First-principles data

Q: What does DFT-r2SCAN give for Sn2Zn2La (space group Cmcm)?
A: The electrons per atom (filled shells, Sn 5s) is 1.5, the band centre from the Fermi level (filled shells, Sn 5s) is -7.06 eV, the electrons per atom (filled shells, Sn 5p) is 2.8 and the band centre from the Fermi level (filled shells, Sn 5p) is -2.27 eV.